Simulation summary

## O-precovered Mo(110) (θ = 0.5 ML, threefold hollows, 2×1 structure), MoCl5 adsorbed on a full inhibitor layer of (dimethylamino)trimethylsilane (bound by SiMe3(NMe2) → SiC3H9* + C2H6N*; 1.1 per nm²), lateral cell area: 1.82 nm²
transition-state theory on optB88-vdW//r2SCAN+rVV10 results
remark: not checked against measurements; with estimated vibrations
Arrhenius activation energy of molecular desorption at 400 °C: 2.38 eV
log10[k$_{des}$,mol (s⁻¹)] at 250 °C: -5.3
log10[k$_{des}$,mol (s⁻¹)] at 400 °C: -0.1
log10[k$_{des}$,mol (s⁻¹)] at 550 °C: 3.1

## a-HfO$_2$ surface covered with fluorine at 6.7 atoms/nm², tetrakis(ethylmethylamido)hafnium adsorbed, lateral cell area: 1.19 nm²
transition-state theory on HSE06-D3(BJ)//r2SCAN+rVV10 results
remark: not checked against measurements; crowded by its periodic images; one patch of a glass that a learned potential made; the slab has a lower form
Arrhenius activation energy of molecular desorption at 250 °C: 2.76 eV
log10[k$_{des}$,mol (s⁻¹)] at 150 °C: -9.4
log10[k$_{des}$,mol (s⁻¹)] at 250 °C: -3.1
log10[k$_{des}$,mol (s⁻¹)] at 350 °C: 1.1
log10[k$_{des}$,mol (s⁻¹)] at 450 °C: 4.2

## bare TiN(100), bis(ethylcyclopentadienyl)ruthenium adsorbed on a full inhibitor layer of 1,2-ethanedithiol (bound by ethanedithiol → C2H5S2* + ½ H2; 3.4 per nm²), less one molecule per cell,, 1.78 nm² cell
transition-state theory on r2SCAN+rVV10 results
remark: not checked against measurements; the reference layer relaxed to a lower form; with estimated vibrations
Arrhenius activation energy of molecular desorption at 250 °C: 1.13 eV
log10 A (s⁻¹), molecular desorption, 250 °C: 18.2
log10[k$_{des}$,mol (s⁻¹)] at 150 °C: 4.7
log10[k$_{des}$,mol (s⁻¹)] at 250 °C: 7.3
log10[k$_{des}$,mol (s⁻¹)] at 350 °C: 9.1

## bare W(110), H2 adsorbed on a full inhibitor layer of 2,2,6,6-tetramethyl-3,5-heptanedione (enol) (bound by Hthd → C11H19O2* + ½ H2; 1.3 per nm²), 1.48 nm² cell
transition-state theory on rev-vdW-DF2//r2SCAN+rVV10 results
remark: r2SCAN+rVV10 missed its lab check on layers' densities and losses
Arrhenius activation energy of molecular desorption at 250 °C: 0.01 eV
log10[k$_{des}$,mol (s⁻¹)] at 150 °C: 12.2
log10[k$_{des}$,mol (s⁻¹)] at 250 °C: 12.3
log10[k$_{des}$,mol (s⁻¹)] at 350 °C: 12.3
log10[k$_{des}$,mol (s⁻¹)] at 450 °C: 12.2

## amorphous MoO$_3$ with 4.1 × 10¹⁴ OH/cm² (model of Mo native oxide), bis(ethylcyclopentadienyl)ruthenium adsorbed on a full inhibitor layer of (dimethylamino)trimethylsilane (bound by SiMe3(NMe2) + H* → SiC3H9* + C2H7N; 2.7 per nm²), lateral cell area: 1.46 nm²
transition-state theory on r2SCAN+rVV10 results
remark: not checked against measurements; one patch of a glass that a learned potential made; with estimated vibrations
Arrhenius activation energy of molecular desorption at 250 °C: 0.67 eV
log10 A (s⁻¹), molecular desorption, 250 °C: 18.2
log10[k$_{des}$,mol (s⁻¹)] at 150 °C: 10.3
log10[k$_{des}$,mol (s⁻¹)] at 250 °C: 11.8
log10[k$_{des}$,mol (s⁻¹)] at 350 °C: 12.8

## amorphous SiO2 with 4.1 OH per nm², hydridodimethylaluminium adsorbed on a full inhibitor layer of (dimethylamino)trimethylsilane (bound by SiMe3(NMe2) + H* → SiC3H9* + C2H7N; 2.8 per nm²), less one molecule per cell,, 1.45 nm² cell
transition-state theory on ωB97M-V//r2SCAN+rVV10 results
remark: not checked against measurements; one patch of a glass that a learned potential made; the slab has a lower form; with estimated vibrations
Arrhenius activation energy of molecular desorption at 250 °C: 0.93 eV
log10[k$_{des}$,mol (s⁻¹)] at 150 °C: 7.8
log10[k$_{des}$,mol (s⁻¹)] at 250 °C: 10.0
log10[k$_{des}$,mol (s⁻¹)] at 350 °C: 11.4

## bare Ru(10$\bar{1}$0) surface, tetrakis(dimethylamido)hafnium adsorbed on a full inhibitor layer of aniline (bound by aniline → C6H6N* + ½ H2; 3.3 per nm²), lateral cell area: 0.92 nm²
transition-state theory on optB88-vdW//r2SCAN+rVV10 results
remark: not checked against measurements; crowded by its periodic images; its electronic state is in doubt; r2SCAN+rVV10's magnetism here may be an artefact; with estimated vibrations
Arrhenius activation energy of molecular desorption at 250 °C: 1.12 eV
log10[k$_{des}$,mol (s⁻¹)] at 150 °C: 5.7
log10[k$_{des}$,mol (s⁻¹)] at 250 °C: 8.3
log10[k$_{des}$,mol (s⁻¹)] at 350 °C: 10.0

## bare Cu(110) surface, tricarbonyl(trimethylenemethane)ruthenium adsorbed on a full inhibitor layer of (dimethylamino)trimethylsilane (bound by SiMe3(NMe2) → SiC5H14N* + ½ H2; 1.9 per nm²), less one molecule per cell,, lateral cell area: 1.08 nm²
transition-state theory on optB88-vdW//r2SCAN+rVV10 results
remark: not checked against measurements; with estimated vibrations
Arrhenius activation energy of molecular desorption at 250 °C: 1.52 eV
log10[k$_{des}$,mol (s⁻¹)] at 150 °C: -0.1
log10[k$_{des}$,mol (s⁻¹)] at 250 °C: 3.4
log10[k$_{des}$,mol (s⁻¹)] at 350 °C: 5.8

## amorphous Al$_2$O$_3$ with no terminating surface groups, tricarbonyl(trimethylenemethane)ruthenium adsorbed on a full inhibitor layer of aniline (bound by aniline → C6H6N* + H*; 2.7 per nm²), less one molecule per cell,, lateral cell area: 1.11 nm²
transition-state theory on r2SCAN+rVV10 results
remark: not checked against measurements; one patch of a glass that a learned potential made; with estimated vibrations
Arrhenius activation energy of molecular desorption at 250 °C: 0.87 eV
log10 A (s⁻¹), molecular desorption, 250 °C: 17.6
log10[k$_{des}$,mol (s⁻¹)] at 150 °C: 7.2
log10[k$_{des}$,mol (s⁻¹)] at 250 °C: 9.2
log10[k$_{des}$,mol (s⁻¹)] at 350 °C: 10.5

## F/NH-terminated amorphous Si$_3$N$_4$ (4.3 F nm⁻², 4.3 NH nm⁻²), tetrakis(ethylmethylamido)hafnium adsorbed, lateral cell area: 1.16 nm²
transition-state theory on HSE06-D3(BJ)//r2SCAN+rVV10 results
remark: not checked against measurements; crowded by its periodic images; one patch of a glass that a learned potential made; the slab has a lower form
Arrhenius activation energy of molecular desorption at 250 °C: 1.30 eV
log10[k$_{des}$,mol (s⁻¹)] at 150 °C: 6.0
log10[k$_{des}$,mol (s⁻¹)] at 250 °C: 9.0
log10[k$_{des}$,mol (s⁻¹)] at 350 °C: 11.0
log10[k$_{des}$,mol (s⁻¹)] at 450 °C: 12.4

## clean NiSi(010) (Pnma setting, b the shortest axis), MoCl5 adsorbed on a full inhibitor layer of (dimethylamino)trimethylsilane (bound by SiMe3(NMe2) → SiC5H14N* + ½ H2; 0.9 per nm²), lateral cell area: 1.13 nm²
transition-state theory on optB88-vdW//r2SCAN+rVV10 results
remark: not checked against measurements; the slab has a lower form; with estimated vibrations
Arrhenius activation energy of molecular desorption at 400 °C: 3.35 eV
log10[k$_{des}$,mol (s⁻¹)] at 250 °C: -14.7
log10[k$_{des}$,mol (s⁻¹)] at 400 °C: -7.5
log10[k$_{des}$,mol (s⁻¹)] at 550 °C: -3.0

## amorphous-like RuO$_2$ layer on Ru(0001) with 3.8 surface OH per nm² (modelling Ru's native oxide), bis(ethylcyclopentadienyl)ruthenium adsorbed on a full inhibitor layer of pyridine (bound by pyridine → pyridine*; 1.9 per nm²), less one molecule per cell,, lateral cell area: 1.57 nm²
transition-state theory on rev-vdW-DF2//r2SCAN+rVV10 results
remark: not checked against measurements; its electronic state is in doubt; one patch of a glass that a learned potential made; with estimated vibrations
Arrhenius activation energy of molecular desorption at 250 °C: 1.12 eV
log10[k$_{des}$,mol (s⁻¹)] at 150 °C: 4.9
log10[k$_{des}$,mol (s⁻¹)] at 250 °C: 7.4
log10[k$_{des}$,mol (s⁻¹)] at 350 °C: 9.2

## Si(100)-2×1 fully covered by H–Si–Si–NH$_2$ dimers with the same orientation along the row, HfCl4 adsorbed, lateral cell area: 1.18 nm²
transition-state theory on rev-vdW-DF2//r2SCAN+rVV10 results
remark: not checked against measurements
Arrhenius activation energy of molecular desorption at 250 °C: 1.46 eV
log10[k$_{des}$,mol (s⁻¹)] at 150 °C: 1.0
log10[k$_{des}$,mol (s⁻¹)] at 250 °C: 4.3
log10[k$_{des}$,mol (s⁻¹)] at 350 °C: 6.6
log10[k$_{des}$,mol (s⁻¹)] at 450 °C: 8.2